[DFT (r2SCAN)] Ba₃InRh₂O₉ (P6₃/mmc): electron effective mass for density of states calculations = 9.0 mₑ, effective density of states in the conduction band at 300 K = 6.8e+20 cm^-3, splitting between the lowest CB and the next like-spin CB = 0.00 eV, m_h = 4.4 mₑ, m_h* (DOS) = 8.8 mₑ, effective valence band density of states (300 K) = 6.5e+20 cm^-3
[DFT (r2SCAN)] sodium cyanate (R3m): electron effective mass for density of states calculations = 0.66 mₑ, effective density of states in the conduction band at 300 K = 1.3e+19 cm^-3, energy difference between the first and second conduction bands = 3.59 eV, m_h = 3.9 mₑ, m_h* (DOS) = 6.4 mₑ, effective valence band density of states (300 K) = 4e+20 cm^-3
[DFT (r2SCAN)] Sr₂V₂O₄(SeO₃)₃ (P2₁/c): electron effective mass for density of states calculations = 9.8 mₑ, effective density of states in the conduction band at 300 K = 7.7e+20 cm^-3, energy difference between the first and second conduction bands = 0.00 eV, m_h = 26 mₑ, m_h* (DOS) = 14 mₑ, effective valence band density of states (300 K) = 1.4e+21 cm^-3
[DFT (r2SCAN)] TlSH (Cmcm): electron effective mass for density of states calculations = 0.37 mₑ, effective density of states in the conduction band at 300 K = 5.5e+18 cm^-3, energy difference between the first and second conduction bands = 0.61 eV, m_h = 0.35 mₑ, m_h* (DOS) = 0.39 mₑ, effective valence band density of states (300 K) = 6.2e+18 cm^-3
[DFT (r2SCAN)] CsNaLiH3 (Cmcm): electron effective mass for density of states calculations = 1.2 mₑ, effective density of states in the conduction band at 300 K = 3.5e+19 cm^-3, energy difference between the first and second conduction bands = 0.00 eV, m_h = 0.88 mₑ, m_h* (DOS) = 1.1 mₑ, effective valence band density of states (300 K) = 3e+19 cm^-3
[r2SCAN+rVV10] C₅H₆CdCl₃N₃O₂ (C2/c): electron effective mass for density of states calculations = 6.3 mₑ, effective density of states in the conduction band at 300 K = 4e+20 cm^-3, energy difference between the first and second conduction bands = 0.00 eV, m_h = 7.7 mₑ, m_h* (DOS) = 5.2 mₑ, effective valence band density of states (300 K) = 3e+20 cm^-3
[r2SCAN+U] LiFeSi2O6 (P21/c): electron effective mass for density of states calculations = 25 mₑ, effective density of states in the conduction band at 300 K = 3.1e+21 cm^-3, splitting between the lowest CB and the next like-spin CB = 0.00 eV, m_h = 5.2 mₑ, m_h* (DOS) = 8.1 mₑ, effective valence band density of states (300 K) = 5.8e+20 cm^-3
[r2SCAN+rVV10] Na₂CaRuCl₈ (P2/m): electron effective mass for density of states calculations = 9.6 mₑ, effective density of states in the conduction band at 300 K = 7.5e+20 cm^-3, splitting between the lowest CB and the next like-spin CB = 0.00 eV, m_h = 43 mₑ, m_h* (DOS) = 17 mₑ, effective valence band density of states (300 K) = 1.7e+21 cm^-3